DFT results

Within N12-SX, the (11-20) surface of BaAgBi (space group P-6m2) (12.2 Å film) is found to have a work function Φ of 3.1 eV. The (110) surface of SrPtIn4 (space group Cmcm) (8.8 Å film) was studied in DFT (PBEsol), where its work function Φ equals 3.5 eV. Within DFT-LDA, a (110)-oriented surface of TiMo₂ (space group I4/mmm, tetragonal) (4.4-Å-thick slab) is found to have a work function Φ of 4.9 eV. Within r²SCAN+D3(BJ), a (100)-oriented surface of LaAu₂GaSi (space group P4/nmm, tetragonal) (6.5-Å-thick slab) is found to have a work function Φ of 3.9 eV. A (110)-oriented surface of V₈Au (space group I4/mmm, tetragonal) (6.3-Å-thick slab) was studied in HISS, where its work function Φ equals 4.6 eV. Within r²SCAN+SOC, a (10-10)-oriented surface of La₂Sc (space group R32, rhombohedral) (3.6-Å-thick slab) is found to have a work function Φ of 2.7 eV. Within MS0, a (100)-oriented surface of HfNb₂Si₂ (space group P4/mbm, tetragonal) (13.6-Å-thick slab) is found to have a work function Φ of 4.0 eV. A (100)-oriented surface of TaCo₄Ga₃ (space group I4/mmm, tetragonal) (6.1-Å-thick slab) was studied in HISS (remark: doubtful), where its work function Φ equals 4.4 eV. Within HSE06 hybrid DFT, a (100)-oriented surface of ZrRu₂Si₂ (space group I4/mmm, tetragonal) (8.1-Å-thick slab) is found to have a work function Φ of 4.8 eV. Within r2SCAN meta-GGA, the (010) surface of FePdSb4 (space group P21/c) (12.7 Å film) is found to have a work function Φ of 4.3 eV. The (001) surface of Sc3Se (space group Cmcm) (4.2 Å film) was studied in DFT (PBEsol), where its work function Φ equals 3.2 eV. A (100) surface slab of Sc₂Ni₆Si (~8 Å thick, indexed on the ordered crystal's axes, outermost Ni replaced by Pt) was studied in HSE06 hybrid DFT, where its work function Φ equals 4.5 eV.